amorphous InGaZnO4 with 6.9 OH groups/nm², C atom (in C12H29N3Ta; bonded to 3 H and C; one of 7 alike) of the adsorbed product of the step O-H* + Ta(NtBu)(NEt2)3 → O-Ta(NtBu)(NEt2)2* + HNEt2, surface coverage 0.86 nm⁻² by HSE06 ΔSCF on r²SCAN+rVV10 geometries (remark: not checked against measurements; one small patch, and a learned potential made the glass; the surface is metastable, as it has a lower form; the product may have lower forms) -> core-level C 1s binding-energy shift (relative to C bonded to 3 H and C in gaseous Ta(NtBu)(NEt2)3, C-C 1.53 Å) -0.38 eV
4H-SiC slab with SiO2-covered polar surfaces, C atom (bonded to 1 H at 1.09 Å and 3 Si at 1.99 to 2.01 Å; 3.7 Å from the defect's centre; 0.5 Å into the amorphous SiO2 from the interface at the Si face (0001) of 4H-SiC) at an O vacancy (charge 0; 2.7 Å into the amorphous SiO2 from the interface at the Si face (0001) of 4H-SiC) in a stack by r²SCAN ΔSCF on HSE06 geometries (remark: atoms' shifts narrowly missed their lab check; one small model of the interface; includes this model's interface dipole) -> C 1s core-level shift relative to the mean binding energy inside defect-free 4H-SiC 0.46 eV
pristine anatase TiO2(101), C atom (bonded to 2 H and 2 C) of intact adsorbed EtCOOH, surface coverage 0.86 nm⁻² by r²SCAN ΔSCF on r²SCAN+rVV10 geometries (remark: not checked against measurements) -> core-level C 1s binding-energy shift (relative to C bonded to 2 H and 2 C in gaseous EtCOOH) -0.31 eV, initial-state part of the C 1s shift (relative to C bonded to 2 H and 2 C in gaseous EtCOOH) 0.82 eV, final-state (screening) part of the C 1s shift (relative to C bonded to 2 H and 2 C in gaseous EtCOOH) -1.13 eV
H-terminated Si(100)-(2×1) (one H per dimer atom), C atom (in C8H11O2Si; bonded to H and 2 C; one of 5 alike) of the adsorbed product of the step Si-H* + SiPh(OMe)3 → Si-SiPh(OMe)2* + MeOH, surface coverage 0.85 nm⁻² by PBEsol ΔSCF on r²SCAN+rVV10 geometries (remark: not checked against measurements; the product may have lower forms; less sure, as electrons probably drifted into a level that the hole pulls down) -> core-level C 1s binding-energy shift (relative to C bonded to H and 2 C in gaseous SiPh(OMe)3, a mean over 2 such atoms) -0.87 eV
pristine ruthenium (0001) substrate, C atom (in C14H17Ru; bonded to H, 2 C and Ru; one of 5 alike) of the adsorbed product of the step Ru(EtCp)2 → C14H17Ru* + H* (Ru(EtCp)2 dissociates at a C-H bond of an ethyl's CH3), surface coverage 0.99 nm⁻² by PBEsol ΔSCF on r²SCAN+rVV10 geometries (remark: not checked against measurements; the product may have lower forms; the hole is probably overscreened in this small cell; a charge-transfer final state, so the main line may lie higher) -> core-level C 1s binding-energy shift (relative to C bonded to H, 2 C and Ru in gaseous Ru(EtCp)2, the lower in binding energy of 2 such, after adding the adsorbate-free surface's work function) 0.62 eV
bare W(110), C atom (in C5H7CuO2; bonded to O and 2 C, and to W of the surface) of the adsorbed product of the step Cu(acac)2 → Cu(acac)* + acac*, coverage 0.88 per nm² by PBEsol ΔSCF on r²SCAN+rVV10 geometries (remark: not checked against measurements; the product may have lower forms) -> C 1s BE shift from C with 4 bonded H neighbors in CH4 vapor (WF of the adsorbate-free surface added) -0.82 eV
NH-terminated TiN(111) (1 ML of NH on the sites of the next N layer), C atom (in C7H13N2Ti; bonded to H, 2 C and Ti; one of 5 alike) of the adsorbed product of the step N-Ti(C5H5)(NMe2)2* + NH3 → N-Ti(C5H5)(NH2)(NMe2)* + HNMe2 (earlier: TiCp(NMe2)3 binds at N-H and loses NMe2 as HNMe2), surface coverage 1.08 nm⁻² by RPBE ΔSCF on r²SCAN+rVV10 geometries (remark: not checked against measurements; an idealized termination; the product may have lower forms; the hole is probably overscreened in this small cell; a charge-transfer final state, so the main line may lie higher) -> core-level C 1s binding-energy shift (relative to C bonded to H, 2 C and Ti in gaseous TiCp(NMe2)3, after adding the adsorbate-free surface's work function) -1.84 eV
bare β-Si3N4(0001), C atom (bonded to 3 H and C; 2.3 Å above the adsorbate-free surface's top heavy atom) of intact adsorbed SiH2(NEt2)2, coverage 0.67 per nm² by PBEsol ΔSCF on r²SCAN+rVV10 geometries (remark: not checked against measurements; the surface is metastable, as it has a lower form; partly dissociated, with a bond stretched by over 18%; at best metastable, as a reacted form is lower) -> C 1s XPS binding-energy shift relative to C bonded to 3 H and C in gaseous bis(diethylamino)silane (BDEAS) -0.26 eV
hydroxyl-covered monoclinic HfO2(-111) with OH densities of 2.3 nm⁻² (terminal) and 2.3 nm⁻² (bridging), C atom (bonded to 3 H and N; one of 8 alike) of intact adsorbed Zr(NMe2)4, surface coverage 0.76 nm⁻² by r²SCAN ΔSCF on r²SCAN+rVV10 geometries (remark: not checked against measurements; at best metastable, as a reacted form is lower) -> core-electron binding-energy shift, C 1s, relative to C bonded to 3 H and N in Zr(NMe2)4 gas, averaged over 8 such sites -0.81 eV, initial-state part of the C 1s shift (relative to C bonded to 3 H and N in gaseous Zr(NMe2)4, a mean over 8 such atoms) 0.37 eV, screening contribution to the C 1s CLS vs. C bonded to 3 H and N in gas-phase tetrakis(dimethylamido)zirconium, mean of 8 such atoms -1.18 eV
amorphous SiO2 bearing 2.1 trimethylsiloxy (OSiMe3) groups and 2.1 OH per nm², C atom (in C2HF3O2; bonded to 3 F and C) of reacted CF3COOH (turned into C3H4F3O2 (with CH3 from the slab, on Si)), surface coverage 0.69 nm⁻² by HSE06 ΔSCF on r²SCAN+rVV10 geometries (remark: not checked against measurements; one small patch, and a learned potential made the glass; the surface is metastable, as it has a lower form; other products may be lower) -> C 1s binding energy minus that of C bonded to 3 F and C in gaseous CF3COOH -2.12 eV
Ge(100)-(2×1), with one SH and one H on each dimer, and every SH on the same side of the row, C atom (in C2H6Al; bonded to 3 H and Al; one of 2 alike) of the adsorbed product of the step S-H* + AlMe3 → S-AlMe2* + CH4, coverage 0.78 per nm² by PBEsol ΔSCF on r²SCAN+rVV10 geometries (remark: not checked against measurements; the product may have lower forms) -> C 1s photoelectron binding-energy shift ΔE_b, taking C bonded to 3 H and Al in gaseous (CH3)3Al as zero -1.35 eV
bare TiSi2 (001) substrate (C54 phase), C atom (in C8H24N4Ta; bonded to 3 H and N; one of 7 alike) of reacted Ta(NMe2)5 (split into C8H24N4Ta (on Si and Ti) and C2H6N (on Ti)), surface coverage 0.64 nm⁻² by PBEsol ΔSCF on r²SCAN+rVV10 geometries (remark: not checked against measurements; the thin slab distorts; the surface is metastable, as it has a lower form; other products may be lower) -> C 1s BE shift (adsorbate-free surface WF added, ref. C bonded to 3 H and N in PDMAT gas) -1.29 eV
h-boron nitride, (C_B–V_N) defect complex, at the measured lattice, charge -2, atom: C with 2 B at 1.48 to 1.55 Å and 1 N at 1.85 Å, part of the defect by HSE06 ΔSCF on r²SCAN geometries (remark: such values missed their lab check) -> C 1s binding energy minus that of carbon substituting for nitrogen in charge state -1 2.01 eV
pristine molybdenum (110) substrate, C atom (in C8H20N2Si; bonded to 2 H, N and C; C-N 1.49 Å, C-C 1.52 Å) of reacted SiH2(NEt2)2 (split into C8H21N2Si (on Mo) and H (on Mo)), surface coverage 0.65 nm⁻² by r²SCAN ΔSCF on r²SCAN+rVV10 geometries (remark: not checked against measurements; other products may be lower) -> core-level C 1s binding-energy shift (relative to C bonded to 2 H, N and C in gaseous SiH2(NEt2)2, after adding the adsorbate-free surface's work function) -0.62 eV, initial-state part of the C 1s shift (relative to C bonded to 2 H, N and C in gaseous SiH2(NEt2)2, after adding the adsorbate-free surface's work function) 1.50 eV, final-state (screening) part of the C 1s shift (relative to C bonded to 2 H, N and C in gaseous SiH2(NEt2)2, after adding the adsorbate-free surface's work function) -2.12 eV
chlorinated α-Al2O3(0001), with 5.1 terminal Cl and 5.1 bridging OH per nm², C atom (in C6H18N3Zr; bonded to 3 H and N; one of 6 alike) of the adsorbed product of the step O-H* + Zr(NMe2)4 → O-Zr(NMe2)3* + HNMe2, surface coverage 0.73 nm⁻² by r²SCAN ΔSCF on r²SCAN+rVV10 geometries (remark: not checked against measurements; the product may have lower forms) -> core-electron binding-energy shift, C 1s, relative to C bonded to 3 H and N in Zr(NMe2)4 gas, averaged over 8 such sites 1.53 eV, initial-state part of the C 1s shift (relative to C bonded to 3 H and N in gaseous Zr(NMe2)4, a mean over 8 such atoms) 2.35 eV, screening contribution to the C 1s CLS vs. C bonded to 3 H and N in gas-phase tetrakis(dimethylamido)zirconium, mean of 8 such atoms -0.82 eV
bare (111) slab of bixbyite-phase In2O3, C atom (bonded to 2 H, N and C; C-N 1.46 Å, C-C 1.53 Å; one of 3 alike) of intact adsorbed Hf(NEtMe)4, surface coverage 0.56 nm⁻² by HSE06 ΔSCF on r²SCAN+rVV10 geometries (remark: not checked against measurements) -> XPS chemical shift of C 1s vs. C bonded to 2 H, N and C in Hf(NEtMe)4(g) -0.02 eV
cubic diamond (carbon), point defect Na_C, charge -3, atom: C with 3 C at 1.46 Å and 1 Na at 1.89 Å, 1.9 Å from the defect by PBEsol ΔSCF on r²SCAN geometries (remark: such values missed their lab check; one k-point can split like atoms by about 0.3 eV) -> ΔE_B(C 1s) relative to the perfect crystal -5.87 eV
gaseous dimethyl disulfide (Me2S2), C atom (bonded to 3 H and S; one of 2 alike), in the isolated-molecule limit by all-electron r²SCAN ΔSCF on r²SCAN+rVV10 geometries -> C 1s core-level shift with respect to C bound to 4 H atoms in gaseous CH4 0.25 eV
pristine monoclinic ZrO2(-111), C atom (bonded to 2 H and 2 C; one of 2 alike) of intact adsorbed BuSH, surface coverage 0.75 nm⁻² by r²SCAN ΔSCF on r²SCAN+rVV10 geometries (remark: not checked against measurements; at best metastable, as a reacted form is lower) -> core-level C 1s binding-energy shift (relative to C bonded to 2 H and 2 C in gaseous BuSH, the lower in binding energy of 2 such) -0.80 eV, initial-state part of the C 1s shift (relative to C bonded to 2 H and 2 C in gaseous BuSH, the lower in binding energy of 2 such) 0.22 eV, final-state (screening) part of the C 1s shift (relative to C bonded to 2 H and 2 C in gaseous BuSH, the lower in binding energy of 2 such) -1.02 eV
clean AlN(10-10), C atom (in CH3; bonded to 3 H, and to Al of the surface) of reacted AlMe2(OiPr) (split into C4H10AlO (on Al and N) and CH3 (on Al)), surface coverage 0.59 nm⁻² by r²SCAN ΔSCF on r²SCAN+rVV10 geometries (remark: not checked against measurements; other products may be lower) -> ΔBE(C 1s) vs. C bonded to 3 H and Al in AlMe2(OiPr)(g) -1.88 eV, initial-state part of the C 1s shift (relative to C bonded to 3 H and Al in gaseous AlMe2(OiPr)) -0.55 eV, ΔBE_fs of C 1s referenced to C bonded to 3 H and Al in gaseous Me2Al(OiPr) -1.33 eV
bare Si0.5Ge0.5(100) slab with surface dimers buckled in a p(2 × 2) pattern, C atom (bonded to 3 H and Al; one of 2 alike) of intact adsorbed AlMe2Cl, surface coverage 0.82 nm⁻² by PBEsol ΔSCF on r²SCAN+rVV10 geometries (remark: not checked against measurements; one random arrangement of the alloy; at best metastable, as a reacted form is lower) -> C 1s core-electron binding energy shift (ΔCEBE) relative to C attached to 3 H and Al in an isolated (CH3)2AlCl molecule -1.63 eV
clean InP(110), C atom (bonded to H and 2 C; one of 3 alike) of intact adsorbed pyridine, surface coverage 0.68 nm⁻² by HSE06 ΔSCF on r²SCAN+rVV10 geometries (remark: not checked against measurements; less sure, as electrons probably drifted into a level that the hole pulls down) -> C 1s core-level shift relative to C bonded to H and 2 C in gas-phase pyridine, averaged over 3 such atoms -0.38 eV
pristine copper (111) substrate, C atom (in C2H6In; bonded to 3 H and In; one of 2 alike) of the adsorbed product of the step InMe3 → InMe2* + Me*, surface coverage 1.14 nm⁻² by RPBE ΔSCF on r²SCAN+rVV10 geometries (remark: not checked against measurements; the product may have lower forms) -> C 1s CLS (ref.: C bonded to 3 H and In in InMe3 gas, WF of adsorbate-free surface added) -1.57 eV
clean RuAl(110), C atom (bonded to 2 H and 2 C; one of 2 alike) of intact adsorbed (benzene)(1,3-cyclohexadiene)ruthenium, surface coverage 1.00 nm⁻² by RPBE ΔSCF on r²SCAN+rVV10 geometries (remark: not checked against measurements; partly dissociated, with a bond stretched by over 18%; at best metastable, as a reacted form is lower) -> core-level C 1s binding-energy shift (relative to C bonded to 2 H and 2 C in gaseous Ru(C6H6)(chd), after adding the adsorbate-free surface's work function) -0.70 eV